DFT results

CpH adsorbed on Si-terminated NiSi2(111) precovered with 15.6 Si per nm² (in-plane cell area 1.15 nm²) was studied in rev-vdW-DF2 (remark: the surface itself rearranges; the layer rearranges into a lower form than its reference), where its shortest bond from adsorbate C to surface Si equals 1.95 Å and its longest C-C bond length within the adsorbate equals 1.55 Å.